Formula, Symmetry, Case, Theory, Result
Ca2TiO4, Pbca, (010) surface, r2SCAN meta-GGA, specific surface energy 0.96 J/m^2
Ba₃SrHf₄O₁₂, "I4/mmm, No. 139", -, r2SCAN meta-GGA, mass density 8.10 g/cm^3; decomposition energy ΔEd (compound minus competing phases) 11 meV/atom; energy of cohesion 7.01 eV atom⁻¹